Simulation summary

Formula	Symmetry	Theory	Result
Ni₅V	No. 65	DFT (r2SCAN)	spontaneous magnetization 0.075 T; spin polarization at the Fermi level -17 %
FeHf₃Zn₂	No. 65	DFT (r2SCAN)	spontaneous magnetization 0.027 T; spin polarization at the Fermi level 50 %
CoNi₅Pt₂	No. 139	DFT (r2SCAN)	spontaneous magnetization 0.77 T; spin polarization at the Fermi level -65 %
Cr₂Se₄Zr	No. 12	DFT (r2SCAN)	spontaneous magnetization 0.59 T; spin polarization at the Fermi level 70 %
Na₂O₇Os	No. 4	DFT (r2SCAN)	spontaneous magnetization 0.14 T
Fe₂Pt₂Rh	No. 12	DFT (r2SCAN)	spontaneous magnetization 1.34 T; spin polarization at the Fermi level -48 %
O₆PuSe₂	No. 14	DFT (r2SCAN)	spontaneous magnetization 0.35 T
Ca₂MgO₆Ru	No. 12	DFT (r2SCAN)	spontaneous magnetization 0.20 T; spin polarization at the Fermi level 100 %